Simulation summary

When MnNb2O6 [C2/m] is calculated with r2SCAN+rVV10, the formation energy is -2.75 eV per atom.
We ran r²SCAN on ScIn2GaN4 [C2/m] and found that its formation energy is -0.50 eV per atom.
When SrZn2Al2 [I4/mmm] is calculated with HSE06 (remark: doubtful: it includes the strain energy of another functional's geometry), the formation energy is -0.27 eV per atom.
We ran PBEsol on ordered Sr0.5Ca1.5Li [P4mm] and found that its formation energy is 0.02 eV per atom.
When MgSc2ZrN4 [I-42m] is calculated with r2SCAN+D3(BJ)-ATM, the formation energy is -1.68 eV per atom.
When FeTaF6 [Fm-3m] is calculated with mBEEF (remark: doubtful: it includes the strain energy of another functional's geometry), the formation energy is -2.83 eV per atom.
When ordered Mg0.5Zn0.5S0.25Te0.75 [Pmm2] is calculated with SCAN (remark: doubtful: it includes the strain energy of another functional's geometry), the formation energy is -0.82 eV per atom.
We ran r²SCAN on La2Al2O2Se3S [Pmc21] and found that its formation energy is -2.43 eV per atom.
We ran HSE06 on ordered Mg2Ta0.5Nb0.5N3 [C2] and found that its formation energy is -1.18 eV per atom.
When ordered Hf0.5Zr0.5Au2CuZn2 [C2/m] is calculated with PBEsol, the formation energy is -0.29 eV per atom.
When SrCoSi [P4/nmm] is calculated with HSE06, the formation energy is -0.31 eV per atom.
When Ra2SrHf2O7 [I4/mmm] is calculated with r²SCAN, the formation energy is -3.43 eV per atom.
When Rb4HCl2Br [P2/m] is calculated with r²SCAN, the formation energy is -1.68 eV per atom.
When Sr2MnO3 [Immm] is calculated with r²SCAN, the formation energy is -2.67 eV per atom.
We ran TM on ScGaAl2N4 [P2/m] and found that its formation energy is -1.16 eV per atom.
When Sn3TeS3Se2 [P3m1] is calculated with HSE06+D3(BJ), the formation energy is -0.44 eV per atom.
When CaGeO2S [P4mm] is calculated with r²SCAN, the formation energy is -2.02 eV per atom.
We ran HSE06 on RuIn3 [P42/mnm] and found that its formation energy is -0.29 eV per atom.
When CaSnPb3S5 [Imm2] is calculated with r²SCAN, the formation energy is -0.98 eV per atom.
We ran r²SCAN on Au2Ag2Al [I4/mmm] and found that its formation energy is -0.19 eV per atom.
When YAlO2S [P4mm] is calculated with LAK, the formation energy is -3.09 eV per atom.
We ran optB88-vdW on Sr2PdPtSn6 [Amm2] (remark: doubtful: it includes the strain energy of another functional's geometry) and found that its formation energy is -0.49 eV per atom.
We ran SevenNet-l3i5 (machine-learned potential) on Mg2HgN2 [C2/m] and found that its formation energy is -0.19 eV per atom.
When HfNbTiN3 [P312] is calculated with BEEF-vdW, the formation energy is -1.19 eV per atom.
When Sc3Zn2Sn [P4/mmm] is calculated with PBEsol, the formation energy is -0.47 eV per atom.
When Au2Ni4In2BC [I4/mmm] is calculated with optB86b-vdW (remark: doubtful: it includes the strain energy of another functional's geometry), the formation energy is 0.15 eV per atom.
When HfTi2Se6 [R-3] is calculated with r2SCAN+D3(BJ), the formation energy is -1.37 eV per atom.
When ordered BeZn0.5Cd0.5Te2 [Pc] is calculated with WC (remark: doubtful: it includes the strain energy of another functional's geometry), the formation energy is -0.36 eV per atom.
We ran vdW-DF-cx on Au2P2Se3S [P1] and found that its formation energy is 0.00 eV per atom.
When VMoSi [Ima2] is calculated with PET-MAD-S 1.6 (machine-learned potential), the formation energy is -0.44 eV per atom.
When SrZrF6 [Fm-3m] is calculated with mBEEF, the formation energy is -4.12 eV per atom.
We ran r²SCAN on Zn2PbGeP4 [I-4] and found that its formation energy is -0.18 eV per atom.